[LAK on r²SCAN geometries] amorphous InGaZnO4, O atom (neighbours Zn at 1.93 Å (which has 4 O), Ga at 1.95 Å (4 O), Zn at 2.11 Å (5 O), In at 2.22 Å (6 O); 3.79 Å from the defect) at interstitial H (charge -1; as H on metal; nearest metals Ga at 1.9 Å, In at 1.9 Å, Ga at 3.2 Å, Ga at 3.2 Å and Ga at 3.4 Å) (remark: such values missed their lab check; a learned potential made the glass; usually not the lowest form at this charge; includes a lasting rearrangement of the glass): oxygen-17 quadrupolar coupling C_Q = 1.63 MHz, EFG asymmetry parameter η = 0.79